Mg₂MnGa₃ (112) surface (Cmcm) | r2SCAN | specific surface energy 0.9 J/m²
Pt4Si (P4/nmm), (113) surface | r2SCAN | specific surface energy 1.6 J/m²
La₂NiSi (Amm2) | anisotropic Eliashberg theory in r2SCAN | superconducting transition temperature from anisotropic Eliashberg theory with the r2SCAN functional 9.1 K
LuPtGe (Pnma) | r2SCAN | compression modulus 141 GPa
HfZrN2 (R-3m) | r2SCAN | ρ_ph(300 K) along the best-conducting direction (r2SCAN) 17.49 μΩ-cm | ρ_max/ρ_min over crystal directions in r2SCAN 1.22 | r2SCAN electron-phonon resistivity at 77 K in the Ziman approximation 2.21 μΩ-cm | temperature coefficient of the phonon-limited resistivity at 300 K in r2SCAN 0.410 % per K | τ_Drude (300 K, r2SCAN) 4.2 fs | ħω_p (r²SCAN) 7.88 eV
HfMoP (P6̄2m) | r2SCAN+rVV10 | transport spin polarisation P_t (negative for minority spin) 0.00 % | Fermi velocity (RMS average) 3.51 10⁵ m/s | lowest plasma frequency ω_p along any direction 2.12 eV | ρλ product 27.6 10⁻¹⁶ Ω m² | (ρλ)_min (best transport axis) 16.8 10⁻¹⁶ Ω m² | resistivity–mean free path product along the least favorable axis 40.5 10⁻¹⁶ Ω m²
La₂N₂S (C2/m) | r2SCAN | compression modulus 94 GPa
Ba₂CaBi₂ (Pnma) | r2SCAN | net magnetization 0.0 Bohr magnetons per atom
V₃Rh₅ (Amm2) | r2SCAN | mean interband contribution to Im ε between 800 and 2500 nm 67.0 | average C_abs/V of a small sphere in water (λ = 700–1350 nm) 2.23 μm² per μm³ | average C_abs/V of a small sphere in water (λ = 400–700 nm) 6.7 μm² per μm³
MgVO₃ (Cmcm) | r2SCAN (remark: the magnetic order is undecided) | net magnetization 0.2 Bohr magnetons per atom
Ca2Cu(PO4)2 (P-1) | r2SCAN+U+rVV10 | density 3.35 g/cm3 | formation energy with respect to competing phases 4 meV/atom
WO₃ (P2₁/c) | r2SCANh | total (electronic + ionic) dielectric constant 30; vs observed: WO3 (monoclinic, P21/c): static permittivity = 1000 (298 K, approximate value)
NaCaBO3 (Pc) | an optimally tuned hybrid | calculated VBM–CBM gap 7.8 eV
La4Bi3Te (I4/mmm) | PBEsol | density 7.86 g/cm3 | formation energy with respect to competing phases -2 meV/atom | total DOS at the Fermi energy 0.32 per eV per atom
K₂PbIn₂O₆ (C2/m), temperature: 900, bands: hse06, doping: 19 | Boltzmann transport at a constant relaxation time (r2SCAN's bands fitted to HSE06's, with spin-orbit coupling) | p-type Seebeck coefficient S (10¹⁹ cm⁻³, 900 K, CRTA) 707 μV K⁻¹ | conductivity mass of holes (p = 10¹⁹ cm⁻³, T = 900 K) 5.53 m_0 | N_v*K* (p-type, 10¹⁹ cm⁻³, 900 K) 1.8 | (S²σ)_max for hole doping (CRTA, τ = 10 fs, T = 900 K) 47.5 μW/(cm K²) | maximum p-type power factor along the best axis at 900 K (τ = 10 fs) 68.1 μW/(cm K²) | thermoelectric power factor (PF) anisotropy ratio, best/worst axis, with hole doping optimised for the best axis (T = 900 K) 9.1
Hf₂InC MAX phase | r2SCAN+rVV10 | density 11.54 g/cm3 | formation energy with respect to competing phases -34 meV/atom | E_coh per atom 6.77 eV per atom | total DOS at the Fermi energy 0.23 per eV per atom; vs observed: density = 11.57 g/cm³ (theoretical density from lattice parameters)